{"formula": "NbB2", "sg": "P6/mmm", "case": "migration of the rhenium interstitial", "xc": "r²SCAN", "m_Re, lowest-energy state [μ_B]": 0, "relaxation volume in the lowest-energy state [Å3]": 26.5, "d_min(Re-B) in the lowest-energy configuration [angstrom]": 2.00}